First-principles data

- corundum (Al2O3), hydrogen at an interstitial site paired with an oxygen self-interstitial (H_i–O_i), charge -1, C1 symmetry: r2SCAN H–O bond length at the defect (80-site supercell, single k-point) 0.999 Å, d(H···O) to the closest acceptor faced by the defect H (80-site supercell, 1 k-point) 1.366 Å, average O–Al bond length (3 bonds of the defect O, 80-site supercell, single k-point) 1.863 Å, total spin magnetic moment 0 μB
- alpha-quartz SiO2 (P3221), germanium incorporated on the silicon sublattice paired with hydrogen at an interstitial site (Ge_Si–H_i), charge -1, C1 symmetry: HSE06 at r2SCAN's lattice (remark: the structure may be metastable in r2SCAN) bond length r(H–O) in the defect centre 0.980 Å, H...O separation between the hydrogen of the defect and the closest acceptor it points towards 1.635 Å
- wurtzite ZnO, copper incorporated on the zinc sublattice paired with hydrogen at an interstitial site (Cu_Zn–H_i), charge 0, Cs symmetry: RPBE at r2SCAN's lattice bond length r(H–O) in the defect centre 0.991 Å, H...O separation between the hydrogen of the defect and the closest acceptor it points towards 2.245 Å
- cubic MgO (Fm-3m), boron incorporated on the magnesium sublattice paired with hydrogen at an interstitial site (B_Mg–H_i), charge +2, Cs symmetry: PBEsol at r2SCAN's lattice bond length r(H–O) in the defect centre 0.993 Å, H...O separation between the hydrogen of the defect and the closest acceptor it points towards 2.265 Å, mean separation of the defect's boron atom from 3 neighbouring oxygen atoms 1.407 Å
- rutile SnO2 (P42/mnm), indium incorporated on the tin sublattice paired with hydrogen at an interstitial site (In_Sn–H_i), charge 0, C1 symmetry: PBEsol at r2SCAN's lattice bond length r(H–O) in the defect centre 1.007 Å, H...O separation between the hydrogen of the defect and the closest acceptor it points towards 1.915 Å
- monoclinic HfO2, barium incorporated on the hafnium sublattice paired with hydrogen at an interstitial site (Ba_Hf–H_i), charge -1, C1 symmetry: HSE06 at r2SCAN's lattice bond length r(H–O) in the defect centre 0.973 Å, H...O separation between the hydrogen of the defect and the closest acceptor it points towards 1.834 Å
- monoclinic ZrO2 (P21/c), Sr on Zr's site next to interstitial H, charge -1, C1 symmetry: r2SCAN (remark: the structure may be metastable in r2SCAN) bond length r(H–O) in the defect centre 0.979 Å, H...O separation between the hydrogen of the defect and the closest acceptor it points towards 1.804 Å, total spin magnetic moment 0 μB
- bixbyite In2O3 (Ia-3), interstitial F next to interstitial H, charge 0, C1 symmetry: PBEsol at r2SCAN's lattice bond length r(H–O) in the defect centre 0.997 Å, H...O separation between the hydrogen of the defect and the closest acceptor it points towards 1.881 Å, mean separation of the defect's fluorine atom from 2 neighbouring indium atoms 2.148 Å
- tetragonal HfSiO4 (I41/amd), hafnium vacancy defect paired with hydrogen at an interstitial site (Vac_Hf–H_i), charge -1, C1 symmetry: RPBE at r2SCAN's lattice (remark: further local modes may be missing) bond length r(H–O) in the defect centre 0.984 Å, H...O separation between the hydrogen of the defect and the closest acceptor it points towards 2.061 Å, O–O bond length at the defect 1.500 Å
- monoclinic InGaZnO4 (P2/m), fluorine at an interstitial site paired with hydrogen at an interstitial site (F_i–H_i), Ga and Zn ordered in rows, charge 0, C1 symmetry: PBEsol at r2SCAN's lattice H–O bond length at the defect (84-site supercell, single k-point) 0.986 Å, d(H···F) to the closest acceptor faced by the defect H (84-site supercell, 1 k-point) 2.018 Å, F–Ga bond length at the defect (84-site supercell, single k-point) 1.935 Å
- anatase TiO2 (I41/amd), fluorine incorporated on the oxygen sublattice paired with hydrogen at an interstitial site (F_O–H_i), charge +2, C1 but nearly Cs symmetry: HSE06 at r2SCAN's lattice (remark: the defect's name may not fit its relaxed structure) bond length r(H–O) in the defect centre 0.973 Å, H...O separation between the hydrogen of the defect and the closest acceptor it points towards 2.127 Å, mean separation of the defect's fluorine atom from 2 neighbouring titanium atoms 2.079 Å
- β-Ga2O3 (C2/m), carbon incorporated on the oxygen sublattice paired with hydrogen at an interstitial site (C_O–H_i), charge +1, at a 3-fold site of O, C1 symmetry: r2SCAN H–O bond length at the defect (80-site supercell, single k-point) 1.043 Å, d(H···O) to the closest acceptor faced by the defect H (80-site supercell, 1 k-point) 1.449 Å, C–O bond length at the defect (80-site supercell, single k-point) 1.615 Å, total spin magnetic moment 0 μB